NaLiFe2F6 [Amm2], spins alternating (100) planes by GGA-PBEsol → magnetization M 0.00 μB per atom
CuGaSSe [P3m1], -0.75% uniaxial strain along [0001] by GGA-PBE → average DOS within approximately ±0.2 eV of the Fermi level 0.284 states/eV per atom, mean carrier speed at the Fermi energy 2.461 10⁵ m/s, E(ε) − E(0) 0.380 meV per atom, stress along the uniaxial loading direction (positive for tension) -0.715 GPa
Au3CdSn [P3m1] by LDA → formation energy from the elements -0.08 eV atom⁻¹
β-CrPO4 [Cmcm], +1.5% biaxial strain in the (001) plane by r²SCAN (remark: not the ground state) → conduction-band effective mass 1.30 mₑ
monoclinic LuO8ScTa2 [No. 3], -3% uniaxial strain parallel to [001] by r²SCAN → calculated band-gap energy 4.67 eV
hexagonal ReS2Te2Zr [No. 187] by GGA-PBE (remark: doubtful: it includes the strain energy of another functional's geometry) → formation energy from the elements -0.57 eV atom⁻¹
tetragonal FeMnPd6 [No. 123] by PET-OMat-S (machine-learned potential) → V/N 14.9 A^3/atom
orthorhombic Co2Mn3NiPb6 [No. 65] by MACE-MPA-0 (machine-learned potential) → shear modulus (VRH average) 27.85 GPa, Hill-averaged Young's modulus 72.38 GPa, Poisson's ratio νH in the Hill approximation 0.299, isotropic aggregate VP 3.023 km/s, transverse sound velocity vt of the polycrystalline aggregate 1.618 km/s, Debye temperature derived from elastic moduli 196.2 K